First-principles data

Calculations on CrSn2 (space group Fddd) with PBE (remark: not the ground state) yield a ΔE$_{f}$ of 0.16 eV atom⁻¹. Calculations on AlBP2 (space group P-3m1) with PBE+D3(BJ) yield a ΔE$_{f}$ of 0.05 eV atom⁻¹. With PET-MAD-S 1.6 (machine-learned potential), we obtain for NbRu2Al (space group Fm-3m) a ΔE$_{f}$ of -0.76 eV atom⁻¹. With r2SCAN, we obtain for monoclinic In$_{5}$GaAs$_{6}$ (space group Cm, #8) (remark: doubtful: it includes the strain energy of another functional's geometry) a ΔE$_{f}$ of -0.39 eV atom⁻¹. Calculations on trigonal ordered WSe$_{0.5}$Te$_{1.5}$ (space group P3m1, #156) with r2SCAN (remark: doubtful: it includes the strain energy of another functional's geometry) yield a ΔE$_{f}$ of -0.16 eV atom⁻¹. Calculations on tetragonal AlTaO$_{4}$ (space group I$\bar{4}$m2, #119) with SevenNet-l3i5 (machine-learned potential) yield a ΔE$_{f}$ of -2.86 eV atom⁻¹. Calculations on 2H-SiC (space group P63mc) (started as wurtzite) with SevenNet-0 (machine-learned potential) yield a ΔE$_{f}$ of -0.28 eV atom⁻¹. In the lab, SiC (phase not stated) shows a formation enthalpy of -65.3 kJ/mol (298 K, marked uncertain). With revPBE, we obtain for tetragonal BaMnPBi (space group I4/mmm, #139) (remark: doubtful: it includes the strain energy of another functional's geometry) a ΔE$_{f}$ of -0.62 eV atom⁻¹. Calculations on monoclinic Ag$_{2}$TaNbO$_{6}$ (space group C2, #5) with PBEsol (remark: doubtful: it includes the strain energy of another functional's geometry) yield a ΔE$_{f}$ of -1.99 eV atom⁻¹. Calculations on trigonal Ti$_{4}$Cr$_{2}$CN (space group P$\bar{3}$m1, #164) with PW91 (remark: doubtful: it includes the strain energy of another functional's geometry) yield a ΔE$_{f}$ of -0.50 eV atom⁻¹. Calculations on CuZr (space group R-3m) with PBE (remark: doubtful: it includes the strain energy of another functional's geometry) yield a ΔE$_{f}$ of 0.18 eV atom⁻¹. Calculations on orthorhombic Tl$_{2}$MnAlO$_{4}$ (space group Imma, #74) with PBE+U yield a ΔE$_{f}$ of -1.69 eV atom⁻¹. Calculations on hexagonal TaSiC$_{2}$ (space group P6$_{3}$mc, #186) with LAK (remark: doubtful: it includes the strain energy of another functional's geometry) yield a ΔE$_{f}$ of 0.04 eV atom⁻¹. Calculations on trigonal Sn$_{2}$ZrS$_{5}$Se (space group P3m1, #156) with rev-vdW-DF2 yield a ΔE$_{f}$ of -0.88 eV atom⁻¹. With revTPSS, we obtain for hexagonal Ta$_{3}$HfC$_{2}$ (space group P6$_{3}$/mmc, #194) (remark: doubtful: it includes the strain energy of another functional's geometry) a ΔE$_{f}$ of -0.54 eV atom⁻¹. Calculations on monoclinic Ir$_{4}$Ni$_{4}$Ge$_{3}$Si$_{5}$ (space group Pm, #6) with r2SCAN yield a ΔE$_{f}$ of -0.49 eV atom⁻¹. Calculations on trigonal Cd$_{6}$SSe$_{2}$Te$_{3}$ (space group P3m1, #156) with LDA (remark: doubtful: it includes the strain energy of another functional's geometry) yield a ΔE$_{f}$ of -0.42 eV atom⁻¹. With BLYP, we obtain for HfSnO4 (space group P-4m2) (remark: doubtful: it includes the strain energy of another functional's geometry) a ΔE$_{f}$ of -2.45 eV atom⁻¹. Calculations on tetragonal Ca$_{3}$ZrTi$_{2}$O$_{9}$ (space group P4/mmm, #123) with MACE-MPA-0 (machine-learned potential) yield a ΔE$_{f}$ of -3.20 eV atom⁻¹. Calculations on Hf2SC MAX phase (space group P63/mmc) with PBEsol yield a ΔE$_{f}$ of -1.45 eV atom⁻¹. Calculations on C15 HfW2 (space group Fd-3m) with MACE-MPA-0 (machine-learned potential) yield a ΔE$_{f}$ of -0.18 eV atom⁻¹. Calculations on orthorhombic SnPbSi$_{2}$O$_{8}$ (space group Pmmm, #47) with PBEsol (remark: doubtful: it includes the strain energy of another functional's geometry) yield a ΔE$_{f}$ of -1.73 eV atom⁻¹. With PBE+U, we obtain for Cu3V2FeO6 (space group C2/m) a ΔE$_{f}$ of -1.68 eV atom⁻¹. Calculations on orthorhombic Mg$_{2}$Co$_{3}$Ni$_{3}$C$_{2}$ (space group Pmmm, #47) with PBEsol yield a ΔE$_{f}$ of -0.16 eV atom⁻¹. With PBE+D3(BJ), we obtain for CdS (space group P-6m2) a ΔE$_{f}$ of -0.42 eV atom⁻¹. Experiment gives CdS (P63mc) a formation enthalpy of -161.9 kJ/mol (single crystal, 298 K). Calculations on orthorhombic GeSnO$_{3}$ (space group Amm2, #38) with PBE yield a ΔE$_{f}$ of -1.23 eV atom⁻¹. Calculations on monoclinic Hf$_{3}$ZrCN$_{3}$ (space group Pm, #6) with PET-OMAD-S (machine-learned potential) yield a ΔE$_{f}$ of -1.65 eV atom⁻¹. Calculations on WTiO4 (space group P2/c) with PBEsol yield a ΔE$_{f}$ of -2.60 eV atom⁻¹. With PET-MAD-S 1.6+D3(BJ) (machine-learned potential), we obtain for In5P3Sb2 (space group R3m) a ΔE$_{f}$ of -0.25 eV atom⁻¹. Calculations on orthorhombic CdTiO$_{3}$ (space group Imma, #74) with PBEsol yield a ΔE$_{f}$ of -2.29 eV atom⁻¹. As measured, CdTiO3 (phase not stated) has a formation enthalpy of -1231 kJ/mol (298 K). With optB88-vdW, we obtain for CoPt3Si4 (space group Pm) (remark: doubtful: it includes the strain energy of another functional's geometry) a ΔE$_{f}$ of -0.56 eV atom⁻¹. Calculations on CdMoCl6 (space group R-3m) with PBE (remark: doubtful: it includes the strain energy of another functional's geometry) yield a ΔE$_{f}$ of -0.95 eV atom⁻¹.